DFT results

Task: estimate the r²SCAN, for the best-conducting or the mean polarisation result for Ca2MgZn (Cmcm) (remark: above a zero of ε1 at 4.33 eV that is too damped to count).
Answer: energy of the lowest-lying plasmon mode for the most conducting or the mean polarization 10.50 eV

Q: What does r²SCAN, for the best-conducting or the mean polarisation give for BrSeZr (Pmmn)?
A: The energy of the lowest-lying plasmon mode for the most conducting or the mean polarization is 2.02 eV.

Task: estimate the r²SCAN, for the best-conducting or the mean polarisation result for C6HfNb5 (C2/m) (remark: above a zero of ε1 at 2.16 eV that is too damped to count).
Answer: energy of the lowest-lying plasmon mode for the most conducting or the mean polarization 18.02 eV

Task: estimate the r²SCAN, for the best-conducting or the mean polarisation result for Co2NNb4 (Fd-3m).
Answer: energy of the lowest-lying plasmon mode for the most conducting or the mean polarization 20.54 eV